DFT results

## In3Cu3SiSe8 (space group P-4, tetragonal), at the lattice parameters of Cu3Ga3SiSe8
r2SCAN results
lowest Γ-point phonon frequency excluding acoustic modes (imaginary reported as negative): 43.56 1/cm

## D1a Ni4W, under uniaxial strain of +1% in the [100] direction
r2SCAN results
near-Fermi-level density of states (DOS, window half-width ≈ 0.2 eV): 0.864 states/eV per atom
elastic strain energy: 0.639 meV atom⁻¹
uniaxial stress (+ tensile, − compressive): 1.932 GPa

## AlB2-type manganese diboride
r2SCAN+SOC results
magnetization M: 0.0 μB per atom
experiment: saturation moment per atom = 0.0833 μB (AlB2 type, bulk magnetic measurements)

## InGaPSb (space group P21/m), on the lattice of InAlPSb
PET-OMat-S (machine-learned potential) results
remark: without LO-TO splitting
highest optical phonon frequency at Γ: 297 1/cm